Simulation summary

| Compound | Space group | Case | Functional | Remark | Result |
|---|---|---|---|---|---|
| YRhPO | P4/nmm | - | WC | - | density of states within about 0.2 eV of the Fermi energy 0.511 states/eV per atom |
| intermetallic Pt2Au (110) surface | I4/mmm | 7.9 Å thick film | HSE | - | density of states within about 0.2 eV of the Fermi energy 0.662 states/eV per atom |
| intermetallic V3Ru2Fe2 | - | (0001) thin film, thickness: approx. 12 Å, indexing: ordered cell, substitution: Cu for outermost Fe | GAM | doubtful | density of states within about 0.2 eV of the Fermi energy 0.963 states/eV per atom; spin polarisation of the electronic states near the Fermi level -23.79 %; largest on-site spin moment 2.420 Bohr magnetons |
| intermetallic MgGa2 (110) surface | I4/mmm | 10.7 Å thick film | r²SCAN+SOC | - | density of states within about 0.2 eV of the Fermi energy 0.391 states/eV per atom |
| intermetallic MgLaYAg (110) surface | P4mm | 10.6 Å thick film | WC | - | density of states within about 0.2 eV of the Fermi energy 1.177 states/eV per atom |
| intermetallic Ir4Ni5 (110) surface | I4/mmm | 5.5 Å thick film | GGA-PBEsol | - | density of states within about 0.2 eV of the Fermi energy 1.854 states/eV per atom |
| Pd4Ag | R-3m | - | BEEF-vdW | - | density of states within about 0.2 eV of the Fermi energy 1.640 states/eV per atom |
| intermetallic Au3CuIn | Pmmn | - | GGA-PBEsol | - | density of states within about 0.2 eV of the Fermi energy 0.378 states/eV per atom |
| intermetallic UPt (001) surface | Cmcm | 4.0 Å thick film | BEEF-vdW | - | density of states within about 0.2 eV of the Fermi energy 2.773 states/eV per atom; spin polarisation of the electronic states near the Fermi level 60.44 %; largest on-site spin moment 2.422 Bohr magnetons |
| In2PdPt2Zr3Mg (010) surface | Amm2 | 13.1 Å thick film | HSE | - | density of states within about 0.2 eV of the Fermi energy 0.584 states/eV per atom |
| intermetallic VNi (001) surface | P4/nmm | 10.8 Å thick film | WC | - | density of states within about 0.2 eV of the Fermi energy 1.029 states/eV per atom; spin polarisation of the electronic states near the Fermi level 23.58 %; largest on-site spin moment 1.786 Bohr magnetons |
| BaAsF | Cmcm | - | HSE | doubtful | density of states within about 0.2 eV of the Fermi energy 0.139 states/eV per atom |
| intermetallic RuRh5Al6 (001) surface | Immm | 12.6 Å thick film | HSE03 | - | density of states within about 0.2 eV of the Fermi energy 0.270 states/eV per atom |
| intermetallic NiAu5 | C2/m | - | HSEsol | - | density of states within about 0.2 eV of the Fermi energy 0.300 states/eV per atom |
| intermetallic MgIn8 | - | (001) thin film, thickness of about 10 Å, with substitution of the outermost In by Al | HSE | doubtful | density of states within about 0.2 eV of the Fermi energy 0.335 states/eV per atom |
| intermetallic ZrNb2Mo2 (001) surface | Cmcm | 9.3 Å thick film | GGA-PBEsol | - | density of states within about 0.2 eV of the Fermi energy 1.149 states/eV per atom |
| Rh4Co5 | I4/mmm | (110) surface, 10.8 Å film | WC | - | density of states within about 0.2 eV of the Fermi energy 1.514 states/eV per atom; spin polarisation of the electronic states near the Fermi level -29.60 %; largest on-site spin moment 1.898 Bohr magnetons |
| InZrSeS | R3m | - | HSE | - | density of states within about 0.2 eV of the Fermi energy 0.421 states/eV per atom; avg. Fermi velocity vF 5.108 10⁵ m/s |
| intermetallic La2AgCu (110) surface | P4/mmm | 13.1 Å thick film | r²SCAN | - | density of states within about 0.2 eV of the Fermi energy 0.952 states/eV per atom |
| intermetallic Ag2CuAl4 (010) surface | Imm2 | 9.6 Å thick film | r²SCAN+D3(BJ) | doubtful | density of states within about 0.2 eV of the Fermi energy 0.374 states/eV per atom |
| Mo2WGe4Si2 | Fmm2 | - | N12 | - | density of states within about 0.2 eV of the Fermi energy 0.157 states/eV per atom |
| Sn3TeSe3 (001) surface | P21/m | 11.6 Å thick film | GGA-PBEsol | doubtful | density of states within about 0.2 eV of the Fermi energy 0.493 states/eV per atom |
| intermetallic ScPdAuAg (100) surface | I-4m2 | 6.0 Å thick film | r²SCAN+D3(BJ) | - | density of states within about 0.2 eV of the Fermi energy 0.787 states/eV per atom |
| calcium platinum phosphide Ca2PtP | - | (010) thin film, around 9 Å in thickness, indices relative to the ordered structure's axes | DFT-LDA | - | density of states within about 0.2 eV of the Fermi energy 0.529 states/eV per atom |